First-principles data

formula	system	functional	remark	mean ICOHP of the intact back bonds to Ga, In, Zn before the modification (surface O bonded to 1 H of the added atoms) [eV]	mean ICOHP of the intact back bonds to Ga, In, Zn after the modification (surface O bonded to 1 H of the added atoms) [eV]
initially clean amorphous InGaZnO4 after adsorption of 6.0 HCl/nm²	A = 1.16 nm² per surface cell	r2SCAN+rVV10	a rebuilt layer, which a real surface needn't reach; from a provisional projection; one patch of a glass that a learned potential made	-5.24	-4.00